DFT results

compound; symmetry; functional; result
YSc2In; No. 119; r²SCAN; "mean Bader charge (Y) 1.02 e; mean Bader charge (Sc) 0.57 e; mean Bader charge (In) -2.16 e"
K2IF7; No. 15; r²SCAN; "mean Bader charge (K) 0.92 e; mean Bader charge (I) 3.10 e; mean Bader charge (F) -0.70 e"
CaMn2O(PO4)2; Pnma; r2SCAN+U; "mean Bader charge (Ca) 1.68 e; mean Bader charge (Mn) 1.91 e; mean Bader charge (P) 3.88 e; mean Bader charge (O) -1.47 e"
SrZn2GaSn; I4mm; r²SCAN; "mean Bader charge (Sr) 1.37 e; mean Bader charge (Zn) -0.07 e; mean Bader charge (Ga) -0.48 e; mean Bader charge (Sn) -0.74 e"
HfZrZn6; P-6m2; r²SCAN; "mean Bader charge (Hf) 1.41 e; mean Bader charge (Zr) 1.39 e; mean Bader charge (Zn) -0.47 e"
CaScAlSiO6; C2; r²SCAN; "mean Bader charge (Ca) 1.63 e; mean Bader charge (Sc) 2.13 e; mean Bader charge (Al) 2.57 e; mean Bader charge (Si) 3.32 e; mean Bader charge (O) -1.61 e"
PbSn3Te4; No. 65; r2SCAN+rVV10; "mean Bader charge (Pb) 0.72 e; mean Bader charge (Sn) 0.71 e; mean Bader charge (Te) -0.71 e"
Li5AmO5; No. 12; r²SCAN; "mean Bader charge (Li) 0.90 e; mean Bader charge (Am) 2.37 e; mean Bader charge (O) -1.37 e"
SrMgNi2In4; Amm2; r²SCAN; "mean Bader charge (Sr) 1.28 e; mean Bader charge (Mg) 1.49 e; mean Bader charge (Ni) -0.87 e; mean Bader charge (In) -0.26 e"
iron(III) metaphosphate; No. 19; r2SCAN+U; "mean Bader charge (Fe) 2.11 e; mean Bader charge (P) 3.89 e; mean Bader charge (O) -1.53 e"
Hf3VRu2; No. 123; r²SCAN; "mean Bader charge (Hf) 1.31 e; mean Bader charge (V) -0.47 e; mean Bader charge (Ru) -1.73 e"
Ba6Sr3In; No. 11; r²SCAN; "mean Bader charge (Ba) 0.47 e; mean Bader charge (In) -1.98 e"
LaPt2Zn9; No. 141; r²SCAN; "mean Bader charge (La) 1.50 e; mean Bader charge (Pt) -1.25 e; mean Bader charge (Zn) 0.11 e"
Tl2ErBiS4; P2/m; r2SCAN+rVV10; "mean Bader charge (Tl) 0.61 e; mean Bader charge (Er) 1.96 e; mean Bader charge (Bi) 1.37 e; mean Bader charge (S) -1.14 e"
Fe2O(BO3) warwickite; No. 14; r2SCAN+U; "mean Bader charge (Fe) 1.73 e; mean Bader charge (B) 2.41 e; mean Bader charge (O) -1.47 e"
Fe2CoRuSb8; P2/m; r²SCAN; "mean Bader charge (Fe) 0.06 e; mean Bader charge (Co) -0.11 e; mean Bader charge (Ru) -0.40 e; mean Bader charge (Sb) 0.05 e"